Computed values

When Hf2ScKO6 [Amm2] is calculated with r2SCAN+rVV10, the calculated smallest direct gap is 4.208 eV. We ran GW (G0W0@PBE) on GaKF4 [I-4m2] and found that its calculated smallest direct gap is 9.426 eV.